Simulation summary

Compound & Symmetry & Method & Result \\
\hline
orthorhombic Ag$_{2}$CuF$_{6}$H & Pmn2$_{1}$ & r2SCAN+U & calculated smallest direct gap 0.21 eV \\
CsIrTeO6 & Imma & r²SCAN & calculated smallest direct gap 0.28 eV; calculated energy gap including spin-orbit interaction 0.19 eV \\